Computed values

r2SCAN on HSE06 geometries predicts that a Ca-for-Al substitution neighboring a Zr-for-Al substitution (Ca(Al)–Zr(Al)) in alpha-Al₂O₃ (space group R3̄c) (charge -1, spin 1/2, about C3 symmetry, nucleus: O with 4 Al at 1.83 to 1.99 Å, 4.36 Å from the atom with the most spin, mean of 3 alike) has a ¹⁷O quadrupole coupling constant of 2.04 MHz and a Voronoi atomic spin population ρ of 0.001 electrons.